orthorhombic LaPdGa (#62), neutral vacant Pd site, Pd-rich regime by DFT (r2SCAN) → energy of formation 2.19 eV